First-principles data

r²SCAN+rVV10 run on two-layer CrPS4 slab (remark: this method failed a lab check: work of separation) finished: interlayer separation energy = 0.257 J/m²
r²SCAN+rVV10 run on Im-3m Nb(110)/Pnma SrZrO3(001) junction (remark: this method failed a lab check: work of separation) finished: work of interfacial separation = 2.00 J/m²
r²SCAN+rVV10 run on I4/mmm In(001)/P63/mmc Ti2InN(10-11) junction, lattice match 4 finished: work of interfacial separation = 1.75 J/m², shortest nearest-neighbour distance across the interface = 2.81 Å, CPD = 0.231 eV
r²SCAN+rVV10 run on P42/mnm TaO2(100) on R-3m Al4C3(0001) (remark: this method failed a lab check: work of separation) finished: work of interfacial separation = 1.07 J/m²
r²SCAN+rVV10 run on Rh(001) coating on SrO(001) (remark: this method failed a lab check: a work of adhesion's change between two substrates) finished: work of separation (WoS) = 1.18 J/m², interfacial work of adhesion (bounded above by 2γ of the metal) = 1.18 J/m², contact angle = 128 degrees
r²SCAN+rVV10 run on Pm-3m RuAl(100)/C2/m Ga4GeO8(20-1) junction (remark: this method failed a lab check: work of separation) finished: work of interfacial separation = 1.24 J/m²
r²SCAN+rVV10 run on P21/c MoO2(010)/Fm-3m Pt(111) junction, lattice match 2 finished: work of interfacial separation = 1.99 J/m², shortest nearest-neighbour distance across the interface = 2.02 Å, CPD = 0.283 eV
r²SCAN+rVV10 run on I41md NbP(101) on I41/amd HfSiO4(100) (remark: this method failed a lab check: work of separation) finished: work of interfacial separation = 1.46 J/m²
r²SCAN+rVV10 run on P63/mmc Mo2GaC(0001)/F-43m SiGe(110) junction (remark: this method failed a lab check: work of separation) finished: work of interfacial separation = 4.13 J/m²
r²SCAN+rVV10 run on R-3m Bi3Se4(0001)/R-3 CaSnF6(01-12) junction (remark: this method failed a lab check: work of separation) finished: work of interfacial separation = 0.232 J/m²
r²SCAN+rVV10 run on I4/mmm La2O2Te(102)/P4mm BaTiO3(100) junction finished: work of interfacial separation = 1.69 J/m², shortest nearest-neighbour distance across the interface = 1.86 Å, interface dipole barrier = -1.20 eV
r²SCAN+rVV10 run on Ia-3 Pr2O3(110)/Pm-3m BaSnO3(110) junction finished: work of interfacial separation = 2.19 J/m², shortest nearest-neighbour distance across the interface = 2.06 Å, interface dipole barrier = -1.39 eV